Calculated properties

## Si2H6* on Si-terminated C54-TiSi2(111) with 10.3 preadsorbed CH3* per nm², supercell area of 1.36 nm²
rev-vdW-DF2 results
remark: the surface itself rearranges; the layer rearranges into a lower form than its reference; an adsorbed state may be short-lived; the layer has a lower arrangement that the search missed; may include a further rebuilding of the surface
maximum Si-H bond length within the adsorbate: 1.50 Å
Si–Si bond distance in the adsorbate: 2.35 Å

## 4H-CSi, P–Mg defect pair (P_Si–Mg_Si), 4H polytype, charge +1, spin 1, on the quasi-cubic site of Si and the quasi-cubic site of Si, about C1 symmetry, nucleus: C with 3 Si at 1.83 to 1.84 Å and 1 Mg at 2.10 Å, 3.42 Å from the atom with the most spin
HSE06 results
A_iso(¹³C): 14.1 MHz
dipolar part of the ¹³C hyperfine interaction, (A∥ − A_iso)/2: 9.80 MHz
local spin population from Voronoi analysis: 0.205 electrons
integrated s spin density inside the atomic PAW sphere: 0.008 electrons
atomic p spin population ρp (PAW sphere): 0.115 electrons

## reaction Co(tmeda)(CH3)Cl* + H* → Co(tmeda)Cl* + CH4* on Co(0001), tmeda: tetramethylethylenediamine
harmonic transition-state theory on RPBE//rev-vdW-DF2 results
remark: the barrier may be far too high, as the path may not begin at the reactant's lowest pose; only an estimate, as no saddle converged; further bonds break past the saddle
common logarithm of the rate constant of the forward reaction in s⁻¹ per site, at 200 °C and unit coverages: -3.4
common logarithm of the rate constant of the forward reaction in s⁻¹ per site, at 300 °C and unit coverages: -0.6
common logarithm of the rate constant of the forward reaction in s⁻¹ per site, at 400 °C and unit coverages: 1.4

## SiH2I2* → SiH2I* + I* elementary reaction on Si-terminated PtSi ((011) facet, axes b < a < c) with an F precoverage of 5.1 per nm², supercell area of 1.58 nm²
r2SCAN+rVV10//rev-vdW-DF2 results
remark: not checked against measurements; it may split as it lands
ΔE_rxn (species adsorbed separately): -0.02 eV

## cubic GaP, Sc atom occupying a Ga lattice site, charge 0, atom: Ga with 4 P at 2.36 Å, 5.4 Å from the defect
r2SCAN ΔSCF results
remark: such values missed their lab check, which had only other elements; one k-point can split like atoms by about 0.3 eV
Ga 2p BE shift vs. pristine crystal: 0.01 eV
initial-state Ga 2p binding-energy shift with respect to the pristine crystal: 0.01 eV
final-state term of the Ga 2p CLS (referenced to the defect-free bulk): 0.00 eV

## I loss from SiF2I* to give SiF2* and I* on the Si-terminated (210) facet of HfSi (axis convention b < c < a)
rev-vdW-DF2 results
remark: not checked against measurements
ΔE_rxn (species adsorbed separately): 0.04 eV

## Mo3Si in Pm-3n, Cl migration by the interstitial mechanism, under 1 bar each of HCl and H2, as if the solution stayed dilute and no compound formed
RPBE + harmonic transition-state theory on rescaled r2SCAN geometries and vibrations results
remark: not checked against measurements; one hop wasn't confirmed by a DFT saddle, so a barrier may be higher
log₁₀ of the permeability Φ (atoms m⁻¹ s⁻¹) at 100 °C: -100.1
log₁₀ of the permeability Φ (atoms m⁻¹ s⁻¹) at 400 °C: -48.1
log₁₀ of the permeability Φ (atoms m⁻¹ s⁻¹) at 800 °C: -23.9

## tetragonal Al3Ti in I4/mmm, No. 139, S diffusing interstitially, at the highest saddle for in-plane diffusion in (001), S coordinated by 5 Al and 2 Ti, host Al displaced off lattice sites
r2SCAN results
remark: rough, from a coarse k-mesh
relaxation volume: 22.4 Å³

## clean ZnO(10-10) surface (wurtzite, B4), reaction InMe2* → InMe* + Me* (further dissociation; following InMe3 → InMe2* + Me*; the grafted In is bonded to two O of the surface), 1.34 nm² supercell
HSE06-D3(BJ)//r2SCAN+rVV10 results
remark: not checked against measurements
activation energy Ea: 0.87 eV

## Ca+Sn co-substituted AlN in the zinc blende structure (cation site fractions: Ca 25%, Sn 25%), relaxed lattice parameters and positions (zero stress), one Al24Ca12Sn12N48 SQS, no configurational averaging
HSE06 on r2SCAN+rVV10 geometries results
remark: not checked against measurements
energy difference from the wurtzite phase, E − E_wurtzite: 77.5 meV per formula unit

## gaseous V(NtBu)I3, name: (tert-butylimido)triiodovanadium
binary-encounter-Bethe (BEB) theory on G0W0 levels//ωB97X-D3(BJ) results
remark: not checked against measurements
total cross section for ionization by electron impact at 70 eV: 33.4 Å²
total cross section for ionization by electron impact at 100 eV: 31.5 Å²
total cross section for ionization by electron impact at 200 eV: 24.0 Å²
total cross section for ionization by electron impact at 500 eV: 13.7 Å²
total cross section for ionization by electron impact at 1000 eV: 8.19 Å²

## amorphous indium gallium oxide with an atomic In:Ga ratio of 1:5, O atom (bonded to 3 Ga; 2.51 Å from the defect) at an O vacancy holding two H (charge +2; as one H on metal and a hydroxyl; the missing O was bonded to 1 In and 2 Ga; nearest metals Ga at 1.8 Å, Ga at 1.9 Å, In at 2.3 Å, Ga at 3.1 Å and Ga at 3.3 Å)
r2SCAN results
remark: such values missed their lab check; a learned potential made the glass
¹⁷O quadrupolar coupling constant C_Q: 3.60 MHz
asymmetry parameter of the nuclear quadrupole interaction: 0.40

## glassy Ga2O3, O atom (bonded to 3 Ga; 3.24 Å from the defect) at an O vacancy holding two H (charge 0; as two H on metals; the missing O was bonded to 3 Ga; nearest metals Ga at 1.9 Å, Ga at 2.2 Å, Ga at 2.6 Å, Ga at 2.7 Å and Ga at 2.9 Å)
r2SCAN results
remark: such values missed their lab check; a learned potential made the glass
¹⁷O quadrupolar coupling constant C_Q: 5.76 MHz
asymmetry parameter of the nuclear quadrupole interaction: 0.04

## C-type O3Y2, Mg–vacancy pair moving on the Y sublattice, path: the lowest for long-range travel, charge -4
r2SCAN results
remark: the pair may not be bound; not checked against measurements
diffusion energy barrier: 2.39 eV

## Si-Si bond cleavage in SiF3-SiH(SiH3)2 (a cluster model of silicon) by OH⁻ in aqueous solution, plus 3 explicit H2O, etchant conc. 1 M, proceeding associatively on a path other than the lowest found
ωB97M-V/SMD//B3LYP-D4 results
remark: this method missed its lab check; rough, as a constrained structure stands in for a saddle
activation free energy at 25 °C (largest rise from the reactants or any earlier minimum): 53.2 kJ/mol

## amorphous indium zinc oxide with an atomic In:Zn ratio of 1:5, O atom (bonded to 1 In and 3 Zn; 1.93 Å from the defect) at interstitial H (charge -1; as a hydroxyl; nearest metals Zn at 2.2 Å, Zn at 2.3 Å, Zn at 2.4 Å, Zn at 2.4 Å and Zn at 2.5 Å)
LAK on r2SCAN geometries results
remark: such values missed their lab check; a learned potential made the glass; metals trap two of the electrons, and in HSE06 such forms are almost never as stable as charge +1; includes a lasting rearrangement of the glass
¹⁷O quadrupolar coupling constant C_Q: 1.33 MHz

## the aqueous cleavage of the Si-O bond of Si(OH)2-O in the ring Si(OH)2O(SiH2O)3 (a cluster model of SiO2) by HF with HCl, 3 further explicit waters, etchant at 1 mol/L, its parts already together, associative path
r2SCAN-D4/SMD//B3LYP-D4 results
remark: this method missed its lab check; in ωB97M-V/SMD it lies below a neighboring minimum, so is no barrier from that side
relative Gibbs energy of the third transition state (hydrogen transfer, 25 °C, separated reactants = 0): 42.7 kJ/mol
fourth transition-state free energy with respect to infinitely separated reactants (silicon–oxygen bond cleavage, 25 °C): 45.0 kJ/mol

## (0001) surface of β-Si3N4 with NH2 and NH coverages of 6.0 and 6.0 nm⁻², C atom (in a molecule with no bond to the surface; bonded to 2 H, O and C; one of 4 alike) of intact adsorbed Si(OEt)4, θ = 0.67 nm⁻²
PBEsol ΔSCF on r2SCAN+rVV10 geometries results
remark: its lab check passed, but had no case like this
C 1s BE (vs. E_vac of the adsorbate-free surface, one-point calibration to experiment): 290.96 eV

## zinc blende AsGa, Ga–Cu defect pair (Ga_As–Cu_Ga), lowest-energy configuration for each charge state
HSE06 results
relaxation volume in charge state -1 with the Fermi level at the valence band maximum: -0.1 Å³
V_rel (q = -1, EF = CBM): -18.9 Å³
biaxial strain coefficient of the defect formation energy ((001) plane, tensile positive), lowest value over all orientations, charge state -1, Fermi energy at the valence-band edge: -23 meV/%
largest (most positive) strain derivative of the formation energy among defect orientations, (001) biaxial tension, charge state -1, Fermi level at the valence band maximum: 13 meV/%
strain derivative of the defect formation energy for uniaxial stress along [110] (tensile strain positive), charge state -1, EF at the VBM, minimum over defect orientations: -69 meV/%
max. dE_f/dε over orientations (uniaxial stress ∥ [110], tensile ε > 0, q = -1, EF = E_VBM): 46 meV/%

## reaction AlCl3* → AlCl2* + Cl* on Al/Sc-terminated Al3Sc(111) precovered with 2.5 (MeCp) per nm², supercell area of 2.03 nm²
optB88-vdW//rev-vdW-DF2 results
remark: the same calculation in rev-vdW-DF2 missed its lab check on clean surfaces' barriers; the surface itself rearranges; the layer rearranges into a higher form than its reference, and a lower one may exist; an adsorbed state may be short-lived; it may split as it lands; the saddle has no imaginary mode on a rigid slab; may include a further rebuilding of the surface
barrier height from the adsorbed reactant to the transition state: 0.02 eV

## cubic SZn, H–vacancy defect pair (H_i–V_S), charge state -1, C_2v symmetry
PBEsol at r2SCAN's lattice results
remark: the cell may be too small
average distance between the defect H and its 2 neighbouring Zn atoms in a supercell of 64 lattice sites sampled at a single k-point: 1.714 Å

## ceria (CeO2), Ag atom occupying a Ce lattice site, each chemical potential set to the energy per atom of the pure element
rev-vdW-DF2 with HSE06 band edges results
remark: not checked against measurements
defect formation energy E^f for a mid-gap Fermi level: 12.25 eV
ground-state defect charge for EF − EV = Eg/2: -1 e

## gas-phase oxygen transfer Ir(EtCp)(CO) + N2O → IrO(EtCp)(CO) + N2
transition-state theory with Eckart tunneling on ωB97M-V//ωB97X-D3(BJ) results
remark: this method missed its lab check on rates; needs a change of spin, so may be far slower; another path, which needs no crossing of spins, may set the rate; overstated, as the saddle lies below the reactants; strong spin-orbit coupling is left out; a far lower saddle may exist
common logarithm of the limiting high-pressure second-order rate constant in cm³/(molecule·s) at 100 °C via the singlet pathway: -12.4
common logarithm of the limiting high-pressure second-order rate constant in cm³/(molecule·s) at 200 °C via the singlet pathway: -13.0
common logarithm of the limiting high-pressure second-order rate constant in cm³/(molecule·s) at 300 °C via the singlet pathway: -13.3
common logarithm of the limiting high-pressure second-order rate constant in cm³/(molecule·s) at 400 °C via the singlet pathway: -13.6

## amorphous In-Ga-Zn oxide (In:Ga:Zn = 2:1:3), H atom (neighbours In at 1.90 Å (which has 5 O), In at 2.06 Å (5 O); nearest O at 2.60 and 2.72 Å) at an O vacancy holding one H (charge 0; as H on metal; the missing O was bonded to 1 In and 2 Zn; nearest metals Zn at 1.9 Å, In at 2.2 Å, Zn at 2.2 Å, In at 2.8 Å and Zn at 3.1 Å)
LAK on r2SCAN geometries results
remark: a learned potential made the glass; it may ionize in a larger cell; this form is never the stable one in HSE06
local s spin magnetization inside the PAW sphere: 0.021 electrons

## substitutional Cu on the Si sublattice at the Σ9 (221)[1-10] symmetric tilt boundary in fluorite CoSi2, areal solute density 0.79 atoms/nm²
r2SCAN results
remark: not checked against measurements
E_seg (best site, relative to the matching site in bulk CoSi2, negative if bound): -0.61 eV

## surface reaction C2H5_ads → C2H4_ads + H_ads on single-crystal Rh(100)
harmonic transition-state theory on optB88-vdW//rev-vdW-DF2 results
remark: the same calculation in rev-vdW-DF2 missed its lab check on barriers
log10(kf/s⁻¹) at 200 °C: 10.6
log10(kf/s⁻¹) at 300 °C: 11.0
log10(kf/s⁻¹) at 400 °C: 11.3
log10 kb (s⁻¹ per site, unit coverages) at 300 °C: 6.6

## Ni_4/SiO2(101) (α-cristobalite, 2.4 OSiMe3 nm⁻², 2.4 OH nm⁻²), lowest total energy among the structures sampled, no cluster-surface reaction
r2SCAN+rVV10 results
remark: this method missed its lab check; may include a change of the surface itself; an atom lies within the surface; rests on an intact structure that is metastable against reacting with the surface
Eb = [n E_adatom/slab − E_cluster/slab − (n − 1) E_slab]/n: 1.00 eV
energy required to detach a single atom from the cluster onto the bare surface as an isolated adatom: 1.58 eV
energy per atom relative to the bulk metal: 2.31 eV
binding energy per atom relative to free atoms (positive = bound): 2.54 eV
E_2 + E_2 − EN (adsorbed clusters, N the total number of atoms): 2.64 eV

## alpha-GaN, F–P defect pair (F_i–P_N), charge -1, Cs symmetry, local vibrational mode: the 2nd highest of 9, mostly of atoms other than the defect's F
r2SCAN results
remark: the structure may be metastable in r2SCAN
squared amplitude of the normalised mass-weighted eigenvector on one N atom at a distance of 2.33 Å from the defect F: 0.43
squared amplitude of the normalised mass-weighted eigenvector on one N atom at a distance of 2.34 Å from the defect F: 0.38
fraction of the mode's kinetic energy localized on the defect's F atom: 0.07

## the aqueous reaction HOCl + Ge(OH)(GeH3)3 → HCl + Ge(OH)(GeH3)2(OGeH3), undissociated molecules at 1 mol/L in pure water, no explicit solvent
ωB97M-V/C-PCM//B3LYP-D4 results
remark: checked against only a few measurements
ΔrG(25 °C): -276.4 kJ/mol

## wurtzite BeO in P63mc, B on Be's site, net spin 0 μB at charge +1 and 1 μB at charge 0
r2SCAN results
remark: one charge is never the lowest (negative U); such values missed their lab check
lattice relaxation energy in charge state +1, starting from the relaxed structure of charge state 0: 3.81 eV

## the reaction SiHI3* → SiI3* + H* on Si-terminated hexagonal MoSi2(10-11)
rev-vdW-DF2 results
remark: the saddle is mainly another motion than the bond's breaking; further bonds break past the saddle
transition-state Si–H bond length for the bond being broken: 1.59 Å
abs(ν_imag) at the TS, rigid slab: 153 1/cm
net Bader charge on the adsorbate in the activated complex: -0.13 e
zero-point energy contribution to the forward activation barrier: -0.07 eV

## N(CH3)2 dissociation step Mo((CH3)3CN)2(N(CH3)2)2* → Mo((CH3)3CN)2(N(CH3)2)* + N(CH3)2* on Mo(110), CO precoverage 9.1 nm⁻², supercell area of 1.75 nm²
rev-vdW-DF2 results
remark: this method missed its lab check on clean surfaces' barriers
barrier height from the adsorbed reactant to the transition state: 0.02 eV